{"compound": "C5H4ClNO2", "space_group": "P21/c", "method": "r2SCAN+rVV10", "distance to the convex hull [meV/atom]": 276, "cohesive energy (E_coh) [eV per atom]": 4.96, "mass density [g/cm^3]": 1.73}
{"compound": "BaAu2BiSb", "space_group": "P21/m", "method": "r2SCAN+rVV10", "ε2 at 3 eV excluding the intraband (Drude) term": 15, "ε2 at 5 eV excluding the intraband (Drude) term": 6.7}
{"compound": "SrSnGeO₅", "space_group": "#15", "method": "r2SCAN shifted to the HSE06 gap", "RI at 589 nm (vibration direction 6° from a)": 1.81, "principal refractive index at 589 nm (axis nearly normal to the ab plane)": 1.83, "refractive index nb at 589 nm": 1.85}
{"compound": "ordered Sr₀.₅Ca₀.₅WO₄", "space_group": "#119", "method": "r²SCAN", "strontium electric field gradient (Vzz) [×10²¹ V/m²]": 6.40, "Sr quadrupolar asymmetry parameter ηQ": 0.00, "Sr NQCC (absolute value) [MHz]": 47.2, "highest Sr NQR frequency [MHz]": 7.87, "calcium electric field gradient (Vzz) [×10²¹ V/m²]": 2.00, "Ca quadrupolar asymmetry parameter ηQ": 0.00}
{"compound": "Nb₃AsN", "space_group": "#63", "method": "r²SCAN", "color coordinate L*": 79, "a*": 0.00, "color parameter b*": 0.00, "chroma C*": 0.00}
{"compound": "LaYPt10", "space_group": "Pmmm", "method": "r²SCAN", "V/N [A^3/atom]": 18}
{"compound": "FeTa₂Se₅", "space_group": "#63", "method": "r2SCAN+rVV10", "C11 [GPa]": 94.0, "C12 [GPa]": 13.7, "C13 [GPa]": 19.0, "C22 [GPa]": 39.7, "C23 [GPa]": 15.6, "C33 [GPa]": 142}
{"compound": "YHfAl", "space_group": "P4/nmm", "method": "r²SCAN", "magnetization M [μB per atom]": 0.0}
{"compound": "Li₂CuAs", "space_group": "#194", "method": "r²SCAN", "electronic density of states at the Fermi level N(EF) [per eV per atom]": 0.084}
{"compound": "SrCuN", "space_group": "#15", "method": "r²SCAN", "Pugh's ductility index (B/G)": 2.02, "compressional wave velocity [km/s]": 4.73, "vt [km/s]": 2.58, "average elastic wave velocity vm [km/s]": 2.88, "T_Debye [K]": 327, "minimum phonon thermal conductivity [W/mK]": 0.80}
{"compound": "MnRh₆Ga₅", "space_group": "#65", "method": "r²SCAN", "magnetization M [μB per atom]": 0.4}
{"compound": "Ag4SF", "space_group": "P-1", "method": "r²SCAN", "bulk elastic modulus [GPa]": 68}
{"compound": "ordered Ba₀.₅Sr₁.₅Ge", "space_group": "#26", "method": "r²SCAN", "bulk elastic modulus [GPa]": 29}
{"compound": "SrNi₂Cu", "space_group": "#160", "method": "r2SCAN + spin-orbit coupling", "magnetic anisotropy energy density [MJ/m³]": 0.40, "magnetocrystalline anisotropy (MCA) [meV per magnetic atom]": 0.093, "magnetization due to electron spin [T]": 0.09}
{"compound": "Ba₄RhI₂Cl", "space_group": "#10", "method": "r2SCAN+rVV10", "Ba-5d N(EF) per eV per Ba atom": 0.94, "Rh-4d N(EF) per eV per Rh atom": 0.15, "I-5p N(EF) per eV per I atom": 0.055, "Cl-3p N(EF) per eV per Cl atom": 0.069}
{"compound": "Ca₆Mg₅Al", "space_group": "#71", "method": "r²SCAN", "electronic density of states at the Fermi level N(EF) [per eV per atom]": 0.67}
{"compound": "Bi₃O₂Se₃", "space_group": "#139", "method": "r2SCAN+rVV10 shifted to the HSE06 gap", "computed absorption edge offset above Eg [eV]": 0.39, "direct absorption onset at α = 10 μm⁻¹ [eV]": 1.63, "α_dir(589 nm) [per μm]": 39, "maximum theoretical PV efficiency for a 0.5-micrometer-thick absorber (direct absorption only) [%]": 20.7}
{"compound": "ZrV₂F₈", "space_group": "#12", "method": "r2SCAN+U", "V NQCC (absolute value) [MHz]": 2.60, "highest V NQR frequency [MHz]": 0.553}
{"compound": "RhAuZn₂", "space_group": "#139", "method": "r²SCAN", "σ_abs/V for a small spherical nanoparticle in water at λ = 400–700 nm [μm²/μm³]": 22, "σ_abs/V for a small spherical nanoparticle in water at λ = 700–1350 nm [μm²/μm³]": 6.0}
{"compound": "BaY₂O₄", "space_group": "#227", "method": "HSE06", "computed smallest direct band-gap energy Eg,dir [eV]": 5.24, "computed Eg^SOC [eV]": 4.81}
{"compound": "La3Ga4Al2", "space_group": "C2/m", "method": "r²SCAN", "bulk elastic modulus [GPa]": 70}
{"compound": "SrAuScTe₃", "space_group": "#62", "method": "r2SCAN+rVV10", "V/N [A^3/atom]": 29}
{"compound": "Cs3ReCl2F6", "space_group": "C2/m", "method": "r²SCAN", "ΔHf [eV per atom]": -2.5}
{"compound": "Zr₇N₈", "space_group": "#2", "method": "r²SCAN", "Re εr at 633 nm wavelength": -4.7, "imaginary part of the dielectric function at 633 nm": 3.9}